First-principles data

formula; theory; result
F-43m ZnSe(110) on Fd-3m ZnGa2O4(100), fit 3; r2SCAN+rVV10; shortest distance across the interface 1.85 angstrom
SiO₂(001) (P4₁2₁2) on AlGaN₂(010) (Pmc2₁) [wurtzite (10-10)]; r2SCAN+rVV10; shortest distance across the interface 1.74 angstrom
Fm-3m Au(111) on P-3m1 Mg3Sb2(0001); r2SCAN+rVV10; "shortest distance across the interface 2.63 angstrom; interface dipole 1.64 eV"
TaTe₂(20-1) (C2/m) on RbBr(100) (Fm-3m); r2SCAN+rVV10; "shortest distance across the interface 3.64 angstrom; interface dipole 0.308 eV"
Ti₂AlN(0001) (P6₃/mmc) on GaSb(111)A (F-43m), lattice match 2; r2SCAN+rVV10; "shortest distance across the interface 2.59 angstrom; interface dipole 0.879 eV"
ZrSi₂(010) (Cmcm) on ZnS(100) (F-43m), lattice match 2; r2SCAN+rVV10; "shortest distance across the interface 2.71 angstrom; interface dipole -0.140 eV"
NbN(10-10) (P-6m2) on TaN(10-10) (P-6m2); r2SCAN+rVV10; shortest distance across the interface 2.22 angstrom
ZrPtGe(001) (Pnma) on AlN(10-10) (P6₃mc); r2SCAN+rVV10; "shortest distance across the interface 2.06 angstrom; interface dipole 0.486 eV"
HfRu(111) (Pm-3m) on CdCl₂(0001) (R-3m); r2SCAN+rVV10; "shortest distance across the interface 2.48 angstrom; interface dipole -0.250 eV"
Fe(100) (Im-3m) on NdOCl(001) (P4/nmm); r2SCAN+rVV10; "shortest distance across the interface 2.66 angstrom; interface dipole -0.0274 eV"
TiSi₂(010) (Cmcm) on Li₃P(0001) (P6₃/mmc); r2SCAN+rVV10; "shortest distance across the interface 2.41 angstrom; interface dipole 1.66 eV"
Pnnm Pd2B(110) on P42/mnm SnO2(110), fit 2; r2SCAN+rVV10; "shortest distance across the interface 2.20 angstrom; interface dipole -1.91 eV"